DD-PBE0 on HSE06 geometries predicts that a Sc–W defect pair (Sc_Hf–W_Hf) in HfZrO4 in Pc (polar orthorhombic phase, Hf and Zr in alternate (001) planes, charge 0, spin 1/2, about C1 symmetry, nucleus: Zr with 7 O at 2.03 to 2.27 Å, 3.41 Å from the atom with the most spin) (remark: not checked against measurements) has a ⁹¹Zr quadrupole coupling constant C_Q of -25.1 MHz. DD-RSH-CAM predicts that a S dopant on an O site in alpha-Ga2O3 (remark: the host's gap may be too wide) has a trap level E_t − E_v (0/+4) of 2.87 eV and a trap depth E_c − E_t (0/+4) of 3.02 eV. binary-encounter-Bethe (BEB) theory on Hartree-Fock orbitals with an ωB97M-V threshold predicts that gaseous AlH2Me (name: dihydrido(methyl)aluminium) (remark: this method missed its lab check) has a maximum total EI cross section of 7.13 Å². RPBE on r2SCAN geometries predicts that one impact of a neutral 15 eV Ar atom on Mo(110), with half a layer of O in threefold hollows (2×1) (incident along the normal, on a line that passes 0.97 Å from Mo 0.1 Å below the top and 1.70 Å from Mo at the top, slab at 0 K, at the moment of the greatest force on the projectile) (remark: not checked against measurements; one trajectory, not a mean) has a potential energy V (zero for the slab at rest with the projectile far away) of 10.62 eV.